Cu in Fm-3m, freestanding [110]-oriented nanowire, 0.76 nm in diameter,, temperature 300 K, axial current flow, 10 atoms in the 1D unit cell by PBEsol on rescaled r2SCAN geometries (remark: not checked against measurements) -> G_ball 8.00 G₀, specific ballistic conductance G_b/A 1.38 ×10¹⁵ S/m², area-normalized ballistic conductance relative to bulk 1.17, (σ/τ)/(σ/τ)_bulk at equal constant τ 1.11